Relaxed structures from a DFT study of interstitial Mo in GaAs (F-43m)

They can include metastable forms and reference structures, such as a clean host or a free molecule. Learned potentials proposed many of the starting structures, and made any amorphous part.

A periodic cell (As128Ga128Mo, charge +2, net moment 2 μB), relaxed in r2SCAN:
257
Lattice="-11.3357 11.3357 11.3357 11.3357 -11.3357 11.3357 11.3357 11.3357 -11.3357" pbc="T T T"
As 9.919 12.749 -9.916
Ga 11.338 8.504 -8.499
Ga 8.508 11.333 -8.499
As 9.921 9.92 -7.083
As 7.084 12.744 -7.081
Ga 16.995 5.665 -5.662
Ga 8.508 8.504 -5.67
Ga 14.164 8.502 -5.669
Ga 5.658 11.355 -5.648
As 12.751 4.253 -4.255
As 9.919 7.087 -4.254
As 7.084 9.922 -4.259
As 4.336 7.011 -4.165
As 12.751 9.917 -4.249
As 4.268 12.77 -4.233
Ga 2.813 5.633 -2.799
Ga 8.505 5.673 -2.839
Ga 14.162 5.675 -2.841
Ga 5.706 8.529 -2.795
Ga 11.334 8.502 -2.832
Ga 8.505 11.344 -2.834
Ga 2.853 11.355 -2.843
Ga 5.689 14.19 -2.813
Ga 2.842 17.007 -2.834
As 1.415 1.412 -1.415
As 4.254 4.237 -1.404
As 9.919 4.255 -1.422
As 15.59 4.264 -1.43
As 7.099 7.081 -1.403
As 12.749 7.082 -1.414
As 4.242 9.923 -1.417
As 9.916 9.919 -1.419
As 1.42 12.745 -1.417
As 7.09 12.754 -1.411
As 4.253 15.592 -1.411
As 1.418 18.418 -1.419
Ga 5.659 0.006 -0.003
Ga 11.305 0.035 -0.021
Ga 2.826 2.827 0.007
Ga 8.479 2.855 -0.022
Ga 14.148 2.869 -0.034
Ga 5.662 5.673 0.004
Ga 11.329 5.668 0.002
Ga 2.831 8.504 0.006
Ga 8.51 8.506 0.009
Ga 14.165 8.5 0.001
Ga 0.002 11.333 0.006
Ga 5.667 11.344 0.003
Ga 2.842 14.17 0.004
Ga 0.004 17.012 0.009
Ga -0.002 22.666 0.001
As 15.672 1.503 1.343
As 7.078 -1.416 1.42
As 18.415 -1.419 1.427
As 4.246 1.415 1.42
As 9.899 1.433 1.397
As 12.75 4.246 1.427
As 1.413 4.253 1.414
As 7.079 4.255 1.418
As -1.413 7.089 1.418
As 4.247 7.087 1.417
As 9.923 7.086 1.422
As 15.583 7.085 1.419
As 1.418 9.92 1.42
As 7.082 9.92 1.415
As 12.751 9.918 1.416
As -1.415 12.749 1.417
As 4.252 12.754 1.421
As 1.418 15.584 1.415
As 7.082 15.584 1.417
As -1.416 18.425 1.422
As 1.416 21.252 1.416
Ga 14.271 0.102 2.659
Ga 5.657 -2.832 2.837
Ga 2.828 -0.001 2.834
Ga 8.482 0.034 2.804
Ga -0.002 2.835 2.834
Ga 5.657 2.839 2.828
Ga 11.319 2.817 2.818
Ga -2.826 5.676 2.839
Ga 2.829 5.668 2.832
Ga 8.504 5.668 2.828
Ga 14.167 5.674 2.836
Ga 0.002 8.504 2.837
Ga 5.669 8.502 2.832
Ga 11.338 8.504 2.836
Ga -2.834 11.331 2.832
Ga 2.835 11.337 2.837
Ga 8.5 11.335 2.834
Ga 0 14.171 2.832
Ga 5.667 14.169 2.839
Ga 2.833 17.002 2.834
Ga 17.042 2.873 2.861
As 18.415 -4.241 4.249
Mo 12.749 -1.42 4.248
As 1.415 1.418 4.25
As 9.929 4.246 4.249
As 4.246 4.253 4.249
As 7.087 7.082 4.248
As 4.252 9.917 4.249
As 9.917 9.918 4.249
As -4.249 12.748 4.249
As 1.416 12.754 4.249
As -1.42 15.589 4.248
As 1.416 18.419 4.249
As 7.078 -4.248 4.253
As 4.244 -1.417 4.251
As 9.88 -1.393 4.275
As 15.536 -1.413 4.255
As 7.074 1.419 4.251
As 12.756 1.367 4.256
As -1.42 4.249 4.252
As 15.578 4.251 4.255
As -4.253 7.082 4.252
As 1.415 7.083 4.25
As 12.754 7.087 4.253
As -1.418 9.917 4.25
As 7.085 12.751 4.251
As 4.25 15.587 4.251
Ga 8.467 2.869 5.647
Ga -5.634 16.969 5.647
Ga 11.305 -5.689 5.703
Ga 8.482 -2.864 5.703
Ga 0.002 0.001 5.669
Ga 5.656 -0.002 5.666
Ga -2.831 2.834 5.676
Ga 2.832 2.834 5.665
Ga 14.188 2.825 5.688
Ga -5.668 5.671 5.676
Ga 0 5.666 5.667
Ga 5.66 5.675 5.661
Ga 11.338 5.674 5.666
Ga -2.836 8.502 5.667
Ga 2.833 8.502 5.662
Ga 8.502 8.5 5.663
Ga 0 11.335 5.662
Ga 5.668 11.333 5.666
Ga 11.335 11.33 5.667
Ga -2.827 14.162 5.661
Ga 2.831 14.17 5.666
Ga 8.499 14.161 5.674
Ga -0.002 17.004 5.663
Ga 14.271 -3.008 5.77
Ga 11.161 0.104 5.771
As 12.756 -1.412 7.035
As 9.899 -4.271 7.101
As 4.246 -4.248 7.083
As 7.074 -1.417 7.087
As -1.413 1.418 7.086
As 4.246 1.415 7.083
As -4.246 4.256 7.087
As 1.417 4.251 7.084
As 7.071 4.264 7.089
As 12.756 4.251 7.077
As -7.084 7.089 7.086
As -1.416 7.086 7.083
As 4.248 7.088 7.08
As 9.92 7.085 7.082
As -4.251 9.918 7.084
As 1.417 9.919 7.079
As 7.086 9.917 7.081
As 12.751 9.917 7.086
As -1.414 12.75 7.08
As 4.249 12.751 7.08
As -4.238 15.573 7.089
As 7.079 15.581 7.083
As 9.843 1.503 7.171
Ga 8.479 -5.69 8.523
Ga 11.319 -2.85 8.485
Ga 5.657 -2.84 8.507
Ga 2.832 -0.003 8.502
Ga 8.467 -0.021 8.537
Ga 0.005 2.834 8.502
Ga 5.663 2.828 8.496
Ga 11.363 2.873 8.541
Ga -2.828 5.674 8.502
Ga 2.84 5.665 8.493
Ga 8.507 5.672 8.497
Ga -5.668 8.507 8.502
Ga 0.002 8.504 8.491
Ga 5.673 8.496 8.491
Ga 11.336 8.5 8.503
Ga -2.837 11.342 8.493
Ga 2.832 11.334 8.49
Ga 8.508 11.328 8.495
Ga -5.674 14.165 8.496
Ga -0.006 14.175 8.491
Ga 5.662 14.164 8.497
As 9.919 -7.09 9.923
As 7.079 -4.25 9.923
As 12.75 -4.241 9.914
As 4.246 -1.419 9.921
As 9.929 -1.419 9.914
As 1.417 1.416 9.919
As 7.071 1.421 9.932
As -1.417 4.248 9.917
As 4.249 4.245 9.913
As 9.915 4.265 9.933
As -4.253 7.085 9.917
As 1.418 7.087 9.911
As 7.088 7.085 9.914
As -7.086 9.918 9.919
As -1.415 9.92 9.911
As 4.253 9.918 9.908
As 9.915 9.915 9.921
As -4.256 12.751 9.913
As 1.417 12.755 9.908
As 7.097 12.756 9.906
Ga 8.505 -8.507 11.341
Ga 5.662 -5.664 11.341
Ga 11.329 -5.666 11.336
Ga 8.504 -2.84 11.336
Ga 0 -0.001 11.334
Ga 5.66 -0.008 11.343
Ga -2.828 2.834 11.342
Ga 2.84 2.825 11.333
Ga 8.507 2.829 11.34
Ga 0.021 5.649 11.317
Ga 5.688 5.645 11.314
Ga -5.668 5.674 11.342
Ga -8.503 8.502 11.334
Ga -2.852 8.523 11.317
Ga 2.868 8.471 11.315
Ga 8.502 8.496 11.338
Ga 5.702 11.315 11.301
As 7.099 -7.071 12.75
As 7.087 -1.42 12.75
As -1.454 7.048 12.716
As 4.267 7.065 12.733
As 1.44 9.942 12.712
As -1.416 1.415 12.754
As 4.248 1.412 12.756
As 1.418 4.243 12.755
As 7.088 4.246 12.753
As -7.087 7.086 12.754
Ga 2.868 5.647 14.139
Ga -0.068 8.431 14.099
Ga 5.669 -2.836 14.17
Ga 2.833 -0.006 14.17
Ga 0.002 2.823 14.172
Ga 5.673 2.823 14.164
Ga -2.852 5.649 14.191
Ga 8.502 5.67 14.164
Ga 5.65 8.485 14.153
As 4.252 -1.419 15.585
As 1.417 1.411 15.587
As -1.415 4.243 15.588
As 4.253 4.24 15.587
As 1.44 7.043 15.61
Ga 2.835 -2.831 17.005
Ga 5.668 -0.002 17.001
Ga 2.832 2.822 17.002
As -1.414 1.412 18.418
As 4.249 1.412 18.419
As 1.417 4.24 18.423
Ga 2.831 -0.002 19.838
Ga -0.006 2.823 19.843

A periodic cell (As128Ga128Mo, charge +1, net moment 1 μB), relaxed in r2SCAN:
257
Lattice="-11.3357 11.3357 11.3357 11.3357 -11.3357 11.3357 11.3357 11.3357 -11.3357" pbc="T T T"
Ga 11.338 8.501 -8.501
Ga 8.505 11.339 -8.498
As 12.756 7.088 -7.083
As 9.92 9.918 -7.086
As 7.088 12.755 -7.082
Ga 11.337 5.669 -5.669
Ga 8.503 8.503 -5.671
Ga 5.674 11.337 -5.668
As 4.254 7.081 -4.25
As 9.919 7.087 -4.255
As 15.582 7.08 -4.25
As 7.087 9.919 -4.252
As 4.262 12.756 -4.247
Ga 8.497 5.673 -2.844
Ga 14.164 5.663 -2.834
Ga 5.668 8.506 -2.838
Ga 11.332 8.504 -2.836
Ga 8.503 11.334 -2.832
Ga 2.852 11.356 -2.814
Ga 5.678 14.174 -2.828
Ga 2.849 17.017 -2.82
As 1.421 1.418 -1.414
As 4.246 4.251 -1.422
As 9.915 4.254 -1.428
As 15.589 4.251 -1.42
As 1.416 7.08 -1.412
As 7.084 7.088 -1.422
As 12.752 7.089 -1.421
As 4.255 9.919 -1.412
As 9.917 9.914 -1.414
As 7.088 12.751 -1.414
As 4.255 15.587 -1.413
As 1.418 18.424 -1.413
Ga 0.002 0.001 0
Ga 5.648 0.02 -0.018
Ga 2.835 2.839 0.004
Ga 14.183 2.821 -0.013
Ga 19.838 2.83 0.001
Ga 8.476 2.859 -0.021
Ga -0.003 5.665 0.003
Ga 5.654 5.681 -0.015
Ga 11.315 5.687 -0.018
Ga 17.004 5.663 0.005
Ga 2.83 8.505 0
Ga 8.496 8.5 0.004
Ga 14.165 8.502 0.004
Ga 5.67 11.338 0.003
Ga 11.334 11.332 0
Ga 2.83 14.174 -0.001
Ga 0.004 17.003 0.001
As 1.419 -1.415 1.42
As 18.422 -1.411 1.424
As -1.415 1.416 1.417
As 4.256 1.423 1.428
As 9.916 1.419 1.355
As 15.593 1.416 1.416
As 1.415 4.25 1.419
As 7.073 4.262 1.401
As 12.787 4.298 1.383
As 4.247 7.088 1.416
As 9.911 7.079 1.428
As 1.414 9.921 1.415
As 7.084 9.92 1.419
As 12.75 9.916 1.42
As -1.418 12.753 1.417
As 4.247 12.754 1.413
As 1.415 15.586 1.419
As -1.414 18.42 1.417
As 4.246 18.416 1.417
Ga 8.484 -0.097 2.737
Ga 11.432 2.851 2.737
Ga 2.834 0.002 2.837
Ga 14.183 -0.025 2.809
Ga -0.001 2.833 2.834
Ga 5.689 2.845 2.829
Ga 17.01 2.833 2.836
Ga 8.49 5.646 2.829
Ga -2.833 5.669 2.833
Ga 2.832 5.667 2.83
Ga -0.001 8.501 2.831
Ga 5.668 8.502 2.83
Ga 11.333 8.501 2.837
Ga -2.834 11.336 2.834
Ga 2.834 11.336 2.831
Ga 8.502 11.336 2.834
Ga -0.001 14.168 2.835
Ga 5.666 14.168 2.833
Ga -2.831 17.002 2.833
Ga 2.831 17.001 2.837
Ga 5.648 -2.853 2.855
Ga 14.187 5.687 2.854
As 4.252 4.245 4.247
As -1.417 4.251 4.249
As 1.417 7.084 4.248
As 7.089 7.083 4.247
As -1.416 9.918 4.249
As 4.25 9.918 4.248
As 1.416 12.751 4.249
As 7.084 12.752 4.249
As -4.248 18.419 4.25
As 9.916 -1.479 4.254
As 4.256 -1.406 4.258
As 15.593 -1.418 4.25
As 1.416 1.417 4.251
As 7.123 1.449 4.283
Mo 9.915 1.42 4.255
As 12.814 1.419 4.254
As 9.886 4.212 4.283
As 15.598 4.254 4.255
As -4.248 7.087 4.25
As 12.741 7.079 4.258
As 9.918 9.918 4.252
As -4.252 12.751 4.25
As -1.416 15.587 4.25
As 4.248 15.582 4.25
Ga 5.627 5.708 5.65
Ga 8.476 -2.855 5.694
Ga 2.835 -2.831 5.673
Ga 14.183 -2.848 5.655
Ga 11.433 -0.098 5.685
Ga -0.001 0 5.667
Ga 5.689 -0.006 5.679
Ga -2.831 2.836 5.67
Ga 2.832 2.833 5.667
Ga 14.19 2.859 5.694
Ga 11.341 5.646 5.679
Ga -5.658 5.673 5.673
Ga 0.001 5.667 5.664
Ga -2.831 8.503 5.667
Ga 2.822 8.513 5.663
Ga 8.502 8.503 5.667
Ga 14.166 8.5 5.673
Ga -0.004 11.339 5.664
Ga 5.668 11.334 5.664
Ga -2.836 14.171 5.664
Ga 2.832 14.166 5.667
Ga 8.499 14.166 5.67
Ga 5.661 16.993 5.673
Ga 8.357 2.978 5.812
As 9.886 1.449 7.046
As 9.915 -4.263 7.089
As 12.787 -1.452 7.132
As 1.415 -1.416 7.085
As 7.073 -1.434 7.096
As -1.417 1.415 7.085
As 4.252 1.413 7.08
As 1.416 4.248 7.083
As -4.246 4.252 7.087
As 12.768 4.262 7.096
As -7.08 7.088 7.085
As -1.416 7.083 7.082
As 4.231 7.104 7.09
As 9.922 7.083 7.08
As -4.25 9.919 7.083
As 1.41 9.925 7.083
As 7.087 9.919 7.083
As -1.42 12.755 7.081
As 4.252 12.751 7.082
As -4.253 15.588 7.08
As 1.416 15.584 7.083
As 7.082 15.581 7.087
As 6.986 4.349 7.183
Ga 11.337 -8.503 8.504
Ga 8.497 -5.678 8.508
Ga 14.164 -5.669 8.498
Ga 11.315 -2.853 8.521
Ga 5.654 -2.849 8.515
Ga 2.832 -0.004 8.502
Ga 8.49 -0.006 8.48
Ga 0.001 2.83 8.501
Ga 5.627 2.815 8.542
Ga 11.341 2.845 8.48
Ga -2.829 5.667 8.501
Ga 2.827 5.665 8.5
Ga 8.519 5.708 8.542
Ga -5.664 8.506 8.501
Ga 0.001 8.499 8.495
Ga 5.67 8.508 8.5
Ga 11.339 8.502 8.502
Ga -2.834 11.337 8.495
Ga 2.836 11.334 8.495
Ga 8.505 11.334 8.501
Ga -5.674 14.174 8.492
Ga -0.002 14.169 8.495
Ga 5.668 14.164 8.501
As 9.919 -7.089 9.921
As 7.084 -4.256 9.923
As 4.247 -1.419 9.922
As 9.911 -1.406 9.913
As 1.417 1.414 9.919
As 7.089 1.413 9.917
As 12.741 1.423 9.913
As -1.416 4.247 9.917
As 9.922 4.245 9.917
As 4.231 4.255 9.938
As -4.252 7.081 9.916
As 1.413 7.081 9.916
As 7.079 7.104 9.938
As -7.09 9.919 9.914
As -1.416 9.917 9.912
As 4.253 9.922 9.916
As 9.921 9.918 9.919
As -4.255 12.756 9.907
As 1.418 12.751 9.912
As 7.087 12.751 9.917
Ga 8.496 -2.831 11.334
Ga 5.668 -0.004 11.337
Ga 11.333 0.002 11.336
Ga -2.831 2.832 11.337
Ga 2.822 2.829 11.348
Ga 8.502 2.833 11.337
Ga -5.664 5.667 11.341
Ga 0.001 5.66 11.333
Ga 5.67 5.665 11.342
Ga -8.502 8.505 11.34
Ga -2.822 8.488 11.322
Ga 2.849 8.486 11.32
Ga 8.506 8.513 11.348
Ga 0.024 11.31 11.322
Ga 5.674 11.334 11.333
As 9.917 -4.248 12.749
As -4.299 9.884 12.718
As 1.431 9.904 12.738
As 7.087 -7.087 12.754
As 4.255 -4.247 12.753
As 7.084 -1.416 12.754
As -1.416 1.415 12.753
As 4.25 1.414 12.752
As -4.25 4.248 12.754
As 1.41 4.249 12.759
As 7.087 4.248 12.753
As -1.416 7.078 12.752
As 4.253 7.081 12.756
Ga 0.024 8.487 14.145
Ga 5.67 -2.832 14.173
Ga 2.834 -0.003 14.171
Ga -0.004 2.83 14.173
Ga 5.668 2.83 14.168
Ga -2.834 5.661 14.171
Ga 2.836 5.66 14.168
Ga 5.674 8.499 14.168
As 4.247 -1.421 15.588
As 1.416 1.415 15.586
As -1.42 4.247 15.589
As 4.252 4.247 15.585
As -4.255 7.073 15.59
As 1.418 7.077 15.586
Ga -0.001 0 17.003
Ga 5.666 -0.002 17.002
Ga 2.832 2.832 17
Ga -0.002 5.661 17.003
Ga 5.668 5.667 16.998
As 1.415 -1.416 18.42
As -1.416 1.416 18.421
As 4.248 1.416 18.417
As 1.416 4.248 18.419
Ga 2.831 0.002 19.835

A periodic cell (As128Ga128Mo), relaxed in r2SCAN:
257
Lattice="-11.3357 11.3357 11.3357 11.3357 -11.3357 11.3357 11.3357 11.3357 -11.3357" pbc="T T T"
Ga 11.336 8.503 -8.5
Ga 8.501 11.336 -8.501
As 7.086 7.084 -7.086
As 12.751 7.084 -7.083
As 9.918 9.92 -7.084
As 7.084 12.753 -7.084
Ga 11.334 5.667 -5.667
Ga 17.001 5.664 -5.666
Ga 8.501 8.503 -5.669
Ga 14.166 8.5 -5.666
As 18.42 4.249 -4.251
As 7.085 4.251 -4.253
As 4.255 7.081 -4.251
As 9.917 7.086 -4.252
As 15.583 7.082 -4.25
As 7.084 9.92 -4.252
As 12.75 9.919 -4.251
As 4.253 12.759 -4.251
As 12.75 4.249 -4.25
Ga 5.666 2.836 -2.837
Ga 11.334 2.833 -2.832
Ga 8.5 5.669 -2.837
Ga 14.166 5.665 -2.834
Ga 5.668 8.504 -2.836
Ga 11.333 8.504 -2.836
Ga 2.847 11.35 -2.82
Ga 8.501 11.337 -2.834
Ga 5.671 14.171 -2.832
Ga 2.841 17.012 -2.825
As 7.085 1.423 -1.42
As 18.421 1.416 -1.418
As 4.247 4.251 -1.42
As 9.912 4.25 -1.42
As 15.59 4.25 -1.421
As 1.416 7.081 -1.412
As 7.084 7.088 -1.42
As 12.751 7.089 -1.421
As 4.255 9.919 -1.412
As 9.917 9.92 -1.418
As 1.416 12.759 -1.413
As 7.086 12.754 -1.415
As 4.253 15.587 -1.414
As 1.417 18.424 -1.414
Ga 0 0.001 0.001
Ga 5.654 0.014 -0.013
Ga 2.83 2.836 -0.001
Ga 8.492 2.844 0.007
Ga 14.182 2.82 -0.013
Ga 19.836 2.833 0.001
Ga -0.003 5.665 0.003
Ga 5.659 5.676 -0.008
Ga 11.321 5.681 -0.013
Ga 17.003 5.665 0.003
Ga 2.831 8.504 0.001
Ga 8.5 8.505 -0.001
Ga 14.166 8.502 0.003
Ga 5.67 11.338 0.003
Ga 11.334 11.335 0.001
Ga 2.835 14.171 0.004
Ga 0.001 17.005 0.004
As 1.417 -1.415 1.419
As 18.422 -1.417 1.418
As -1.418 1.417 1.418
As 4.247 1.423 1.418
As 9.917 1.416 1.388
As 15.589 1.411 1.418
As 18.419 4.249 1.419
As 1.414 4.251 1.418
As 7.075 4.26 1.408
As 12.786 4.285 1.383
As -1.419 7.084 1.419
As 4.247 7.088 1.417
As 9.912 7.088 1.418
As 1.415 9.92 1.417
As 7.085 9.921 1.418
As 12.75 9.918 1.419
As -1.418 12.753 1.417
As 4.252 12.754 1.419
As 1.416 15.586 1.419
As -1.416 18.422 1.419
As 4.246 18.416 1.418
Ga 5.654 -2.847 2.848
Ga 8.439 -0.062 2.773
Ga 2.835 0.001 2.835
Ga 14.162 -0.009 2.825
Ga -0.001 2.833 2.835
Ga 5.673 2.844 2.825
Ga 17.001 2.833 2.835
Ga 11.396 2.895 2.773
Ga -2.835 5.667 2.836
Ga 2.83 5.669 2.833
Ga 8.492 5.661 2.825
Ga 14.182 5.681 2.849
Ga -0.002 8.503 2.834
Ga 5.666 8.505 2.833
Ga 11.334 8.5 2.835
Ga -2.834 11.336 2.834
Ga 2.833 11.337 2.834
Ga 8.502 11.336 2.835
Ga -0.001 14.169 2.834
Ga 5.668 14.17 2.836
Ga -2.833 17.003 2.834
Ga 2.831 17.001 2.837
As 15.589 -1.416 4.245
As 4.247 4.25 4.245
As 1.415 7.086 4.25
As 7.085 7.088 4.245
As 4.249 9.92 4.25
As 7.085 -4.254 4.257
As 4.247 -1.416 4.257
As 9.918 -1.446 4.251
As 1.417 1.417 4.251
As 7.054 1.417 4.251
Mo 9.918 1.417 4.251
As 12.781 1.417 4.252
As -1.418 4.25 4.251
As 9.918 4.28 4.252
As 15.589 4.25 4.257
As -4.25 7.086 4.252
As 12.751 7.088 4.257
As -1.418 9.92 4.251
As 9.918 9.918 4.251
As -4.251 12.753 4.251
As 1.416 12.753 4.251
As 7.085 12.753 4.251
As -1.418 15.586 4.251
As 4.249 15.585 4.253
Ga 11.334 -5.666 5.667
Ga 8.491 -2.827 5.678
Ga 14.182 -2.847 5.654
Ga 11.396 -0.062 5.73
Ga -0.001 0.001 5.668
Ga 5.674 -0.01 5.678
Ga 17.001 0.001 5.667
Ga -2.834 2.833 5.667
Ga 2.835 2.833 5.667
Ga 14.162 2.843 5.678
Ga 8.439 2.895 5.73
Ga -5.665 5.669 5.67
Ga 0 5.667 5.667
Ga 5.654 5.681 5.654
Ga 11.345 5.661 5.678
Ga -2.833 8.503 5.669
Ga 2.831 8.504 5.666
Ga 8.502 8.5 5.667
Ga -5.668 11.337 5.669
Ga -0.001 11.336 5.668
Ga 5.668 11.335 5.667
Ga -2.834 14.169 5.668
Ga 2.833 14.168 5.669
Ga -5.666 17.001 5.666
As 12.75 -7.084 7.083
As 9.912 -4.254 7.084
As 12.786 -1.451 7.119
As 7.075 -1.426 7.094
As -1.418 1.417 7.084
As 4.247 1.411 7.085
As 9.918 1.417 7.114
As 1.417 4.249 7.083
As -4.249 4.251 7.085
As 7.05 4.285 7.119
As 12.761 4.26 7.094
As -7.082 7.088 7.085
As -1.416 7.084 7.084
As 4.246 7.089 7.085
As 9.924 7.088 7.084
As -4.25 9.92 7.086
As 1.416 9.919 7.083
As 7.086 9.918 7.083
As -1.418 12.753 7.086
As 4.251 12.751 7.084
Ga 11.334 -8.501 8.501
Ga 8.499 -5.671 8.504
Ga 14.167 -5.668 8.5
Ga 5.659 -2.842 8.51
Ga 11.321 -2.847 8.516
Ga 2.83 -0.002 8.504
Ga 8.492 -0.01 8.496
Ga 0 2.833 8.501
Ga 5.654 2.82 8.516
Ga 11.345 2.844 8.496
Ga -2.832 5.665 8.499
Ga 2.833 5.665 8.5
Ga 8.515 5.681 8.515
Ga -5.666 8.504 8.502
Ga 0.001 8.5 8.499
Ga 5.67 8.502 8.5
Ga 11.337 8.505 8.504
Ga -2.834 11.337 8.504
Ga 2.835 11.334 8.499
Ga 8.502 11.335 8.501
Ga 5.67 14.167 8.5
As 12.75 -9.917 9.918
As 9.917 -7.086 9.92
As 7.084 -4.254 9.922
As 4.247 -1.417 9.922
As 9.912 -1.416 9.922
As 1.415 1.416 9.92
As 7.085 1.411 9.922
As -1.416 4.249 9.918
As 4.246 4.25 9.923
As 9.924 4.25 9.922
As -4.251 7.08 9.915
As 1.417 7.082 9.916
As 7.085 7.089 9.923
As -7.09 9.919 9.915
As -1.412 9.919 9.916
As 4.253 9.918 9.916
As 9.919 9.92 9.92
As 1.416 12.747 9.916
Ga 8.499 -2.835 11.339
Ga 5.666 -0.002 11.339
Ga 11.334 0.001 11.334
Ga -2.833 2.834 11.337
Ga 2.831 2.832 11.339
Ga 8.502 2.833 11.334
Ga -5.666 5.667 11.338
Ga 0.001 5.664 11.334
Ga 5.67 5.665 11.336
Ga -8.503 8.504 11.338
Ga -2.82 8.488 11.323
Ga 2.841 8.494 11.328
Ga 8.503 8.504 11.339
Ga 0.009 11.326 11.343
Ga 5.671 11.334 11.335
As -4.286 9.884 12.719
As 1.426 9.909 12.744
As 4.254 -4.247 12.754
As 7.085 -1.417 12.755
As -1.418 1.417 12.754
As 4.249 1.416 12.754
As 1.416 4.249 12.753
As 7.086 4.249 12.752
As -4.25 4.251 12.755
As -1.412 7.082 12.753
As 4.253 7.082 12.753
Ga 5.67 -2.831 14.172
Ga 2.833 0 14.171
Ga -0.001 2.834 14.171
Ga 5.668 2.833 14.169
Ga -2.834 5.669 14.171
Ga 2.835 5.664 14.168
Ga 0.009 8.508 14.16
Ga 5.671 8.5 14.168
As 4.251 -1.415 15.588
As 1.415 1.417 15.587
As 4.252 4.249 15.586
As -1.418 4.251 15.587
As 1.416 7.082 15.581
Ga 2.835 -2.831 17.005
Ga -0.001 0 17.003
Ga -2.834 2.834 17.003
Ga 2.833 2.834 17.002
As 1.416 -1.415 18.42
As -1.418 1.417 18.42
As 4.249 1.418 18.419
Ga 2.831 0.002 19.835
